* alpha-Si3N4 [P31c, No. 159], Fe_Si center, on the 6c site with 4 N neighbours at a mean 1.74 Å: DD-RSH-CAM (remark: this method missed its lab check) lower limit of the stable charge states -2 e